Computed values

Q: What does vdW-DF2 give for Me3Al on the unpassivated Nb(110) surface (coverage 0.81 × 10¹⁴ cm⁻², molecular state) (remark: at best metastable, as a reacted form is lower in r2SCAN+rVV10)?
A: The shortest Al(adsorbate)-Nb(surface) bond length is 2.94 angstrom.